{"compound": "ordered Sc2Al0.5Ga0.5N", "space_group": "P-6m2", "method": "PBEsol", "remark": "without LO-TO splitting", "ω_max(Γ) [cm^-1]": 474}